Simulation summary

[PBEsol at r²SCAN's lattice] ZrSiO4 [I41/amd], interstitial H, charge -1, C2h symmetry: ⟨d(H–Si)⟩ over 2 Si neighbors of the defect H = 1.622 Å